DFT results

Task: estimate the r²SCAN+rVV10 result for PrTiO2N (space group P2_12_12_1).
Answer: density 6.44 g/cm³ and energy above competing phases -33 meV/atom

Q: What does DFT-r2SCAN give for CuAlSi2As4 (space group I-4)?
A: The volume is 21.1 Å³ per atom.